First-principles data

orthorhombic Sc2ZrMg [Pmmm, No. 47] was studied in DFT-PBEsol, where its compression modulus equals 58 GPa. MgCd2ZnSe4 [P3m1] was studied in DFT-PBEsol, where its compression modulus equals 53 GPa. Within PET-MAD-S 1.6 (machine-learned potential), tetragonal InGa3Sb4 [P-4m2, No. 115] is found to have a compression modulus of 46 GPa. hexagonal InYAl [P6_3/mmc, No. 194] was studied in DFT-HSE06, where its compression modulus equals 72 GPa. Within DFT-PBEsol, cubic Zr2NiAg [Fm-3m, No. 225] is found to have a compression modulus of 136 GPa. monoclinic NaLi3Sr2S4 [Cm, No. 8] was studied in PET-MAD-S 1.6 (machine-learned potential), where its compression modulus equals 45 GPa. tetragonal Ti2CoAl8 [P4/mmm, No. 123] was studied in MACE-MPA-0 (machine-learned potential), where its compression modulus equals 116 GPa. Within DFT-PBEsol, trigonal CdHgZn2S4 [P3m1, No. 156] is found to have a compression modulus of 67 GPa. Within PET-OMat-S (machine-learned potential), tetragonal Ge3Si11 [I-4m2, No. 119] is found to have a compression modulus of 81 GPa. Within DFT-HSE06, cubic RhCu [Pm-3m, No. 221] is found to have a compression modulus of 194 GPa. Within DFT-PBEsol, monoclinic Ba2SnS4 [P2_1/m, No. 11] is found to have a compression modulus of 31 GPa. tetragonal CdHg2Zn2Se5 [I-4m2, No. 119] was studied in DFT-PBEsol, where its compression modulus equals 56 GPa.